Ti8FeCo7 in Cmmm, middle pair by DFT-PBEsol → density of states within about 0.4 eV of the Fermi level 1.021 states/eV per atom, spin polarisation near the Fermi level 17.44 %, net spin moment of the cell 11.13 μB, largest spin moment on one atom 0.910 μB, interaction energy of the pair (negative for attraction) 0.010 eV
CoNi₇ in P6̄m2 by DFT-HSE06 (remark: doubtful: the run may have ended in a false, metastable or unconverged electronic or spin state) → density of states within about 0.4 eV of the Fermi level 0.524 states/eV per atom, spin polarisation near the Fermi level -63.81 %, largest spin moment on one atom 2.310 μB
MnRh2Ga in Fm-3m by v2-sregTM → density of states within about 0.4 eV of the Fermi level 0.607 states/eV per atom, spin polarisation near the Fermi level 72.00 %, largest spin moment on one atom 3.497 μB
Ti8Si2C3N3 in P-3m1, Zr substituting for Ti (next to 6 N), 12.5% Zr by LDA (VWN) → density of states within about 0.4 eV of the Fermi level 0.323 states/eV per atom
Al₂CoFeMn₂ in P4mm by DFT-r2SCAN (remark: doubtful: the cell isn't fully relaxed) → density of states within about 0.4 eV of the Fermi level 0.459 states/eV per atom, spin polarisation near the Fermi level -24.14 %, largest spin moment on one atom 3.611 μB, energy of mixing from MnFeAl and MnCoAl in the P4/nmm structure -109.4 meV/atom
AlAuMg₂ in Fmmm by DFT-r2SCAN → density of states within about 0.4 eV of the Fermi level 0.315 states/eV per atom, energy of mixing from Mg3Al and Au3Al in the I4/mmm structure -251.4 meV/atom
Bi₂MnO₈Pd₃ in P1̄, Bi-site Cd, 1/4 substitution by TM → density of states within about 0.4 eV of the Fermi level 0.095 states/eV per atom, spin polarisation near the Fermi level -7.72 %, net spin moment of the cell 5.829 μB, largest spin moment on one atom 2.707 μB
InIr₂Zr in P4/mmm, Zr-site Hf, 1/8 substitution by DFT-PBEsol → density of states within about 0.4 eV of the Fermi level 0.383 states/eV per atom
La₄MgSn₄Zn₃ in C2/m by DFT-PBEsol (remark: doubtful: it relaxed to a cell whose proportions differ from the given one's by over 8%) → density of states within about 0.4 eV of the Fermi level 0.557 states/eV per atom, shear modulus (Hill average) 33.71 GPa, Young's modulus (Hill average) 85.05 GPa, highest zone-centre vibration of the computed cell 254.4 cm⁻¹, energy of mixing from MgLaSn and ZnLaSn in the I4/mmm structure 4.536 meV/atom, Poisson's ratio (Hill average) 0.262
AsNiTi₂ in P1̄ by HSE03 → density of states within about 0.4 eV of the Fermi level 0.596 states/eV per atom
Sc2MnPt9 in P4/mmm, neutral Mn-on-Pt antisite (site 1 of 4), 24-atom cell by DFT (LDA) → density of states within about 0.4 eV of the Fermi level 0.703 states/eV per atom, spin polarisation near the Fermi level 18.19 %, net spin moment of the cell 12.01 μB, largest spin moment on one atom 3.685 μB
CoHgS₂ in R3̄m by DFT (LDA) → density of states within about 0.4 eV of the Fermi level 0.497 states/eV per atom
Mo₁₃Ti₃ in Amm2, Ti-site Hf (next to 12 Mo and 2 Ti), 1/6 substitution by SOGGA → density of states within about 0.4 eV of the Fermi level 0.629 states/eV per atom
AgAuCu₄Y₆ in I4/mmm by r2SCAN+SOC → density of states within about 0.4 eV of the Fermi level 0.620 states/eV per atom
NpOs₂Si₂ in I4/mmm by DFT-PBEsol → density of states within about 0.4 eV of the Fermi level 1.605 states/eV per atom, spin polarisation near the Fermi level 66.17 %, largest spin moment on one atom 3.264 μB
TaNiGe in Pnma by optB86b-vdW → density of states within about 0.4 eV of the Fermi level 0.555 states/eV per atom
Se₄Ti₃ in P6₃/m, Ti-site Al, 1/12 substitution by DFT-PBEsol → density of states within about 0.4 eV of the Fermi level 0.593 states/eV per atom
fct CoPt, Co-site Mn, x_Mn = 25% by HISS (remark: doubtful: the cell isn't fully relaxed) → density of states within about 0.4 eV of the Fermi level 0.311 states/eV per atom, spin polarisation near the Fermi level -40.92 %, net spin moment of the cell 12.52 μB, largest spin moment on one atom 4.403 μB
N₄Ta₃Ti₅ in P4mm by SOGGA → density of states within about 0.4 eV of the Fermi level 0.723 states/eV per atom
Cu₅Mo in R32 by DFT-HSE06 → density of states within about 0.4 eV of the Fermi level 0.350 states/eV per atom, spin polarisation near the Fermi level 14.45 %, largest spin moment on one atom 1.974 μB
Y4SiPTe2 in P2/m by BEEF-vdW → density of states within about 0.4 eV of the Fermi level 0.295 states/eV per atom
Ga₃InN₂Sb₂ in R3m, neutral Sb-on-In antisite, supercell size: 32 atoms by r2SCAN+D3(BJ)-ATM+SOC → density of states within about 0.4 eV of the Fermi level 0.195 states/eV per atom
AlMo₅Nb₆ in C2/m, Nb-site Zr (next to 2 Al, 6 Mo and 6 Nb), 1/12 substitution by DFT-r2SCAN → density of states within about 0.4 eV of the Fermi level 0.649 states/eV per atom
AlTaW₂ in Immm by DFT-r2SCAN → density of states within about 0.4 eV of the Fermi level 0.895 states/eV per atom, Poisson's ratio (Hill average) 0.409, longitudinal speed of sound in a polycrystal 4.348 km/s, transverse speed of sound in a polycrystal 1.706 km/s, elastic Debye temperature 228.2 K